Calculated properties

| Compound | Symmetry | Method | Result |
|---|---|---|---|
| aluminum tantalum oxide AlTaO4 | P-4m2 | DFT-PBE | theoretical band-gap energy 2.99 eV |
| ordered K0.5Li0.5TaO3 | R32 | DFT-PBE | average volume per atom 12.3 A^3/atom |